DFT results

PET-MAD-S 1.6+D3(BJ) (machine-learned potential) predicts that RhBr3 in C2/m, #12 (at a pressure of 4 GPa) has a lowest optical-branch frequency at the BZ center (negative for an imaginary mode) of 81.94 cm⁻¹. CHGNet 0.3.0 (machine-learned potential) predicts that fluorite-type NiSi2 (-2.25% equibiaxial strain in (110), other strain components zero) has a lowest optical-branch frequency at the BZ center (negative for an imaginary mode) of 191.7 cm⁻¹.